HfO2 [Pca21], C on O's site next to Ta on Hf's site, in its lowest form at each charge
functional: r²SCAN
remark: not checked against measurements
relaxation volume (charge -3, Fermi level at the valence band top): 10.7 Å³
relaxation volume (charge -3, Fermi level at the conduction band bottom): 5.4 Å³
slope of the formation energy with tensile biaxial strain in the (001) plane (charge -3, Fermi level at the valence band top): -119 meV/%
slope of the formation energy with tensile strain under uniaxial stress along [100] (charge -3, Fermi level at the valence band top): -9 meV/%